First-principles data

| compound | symmetry | system | functional | result |
|---|---|---|---|---|
| gallium monoarsenide | P42/mnm | +2.4% biaxial strain parallel to (001) | PET-OMat-S (machine-learned potential) | strain energy per atom 9.451 meV per atom; half-trace of the in-plane stress tensor (compression negative) 2.391 GPa |
| YSbO3 | R3m | - | MACE-MPA-0 (machine-learned potential) | G_H 26.95 GPa; E_Hill 71.81 GPa; stiffness matrix element C11 150.9 GPa; stiffness matrix element C12 85.55 GPa; stiffness matrix element C13 36.41 GPa; stiffness matrix element C33 80.53 GPa |
| ordered MgSe0.5Te0.5 | P4/mmm | - | HISS+SOC | calculated electronic band gap 1.54 eV |
| HfPdCuIn | F-43m | - | r²SCAN | mean atomic volume 16.8 A^3/atom |
| LiCNS | R3m | - | GGA-PBEsol | Debye temperature derived from elastic moduli 237.7 K |
| Mg2PbSiSb4 | I-4 | +1.6% biaxial strain in the (001) plane | GGA-PBEsol | strain energy per atom 2.213 meV per atom; half-trace of the in-plane stress tensor (compression negative) 0.665 GPa |
| CdAl2 | Fm-3m | - | GGA-PBEsol | formation energy 0.23 eV atom⁻¹ |
| HfCuAg3Zn | R3m | - | GGA-PBEsol | mean atomic volume 16.5 A^3/atom |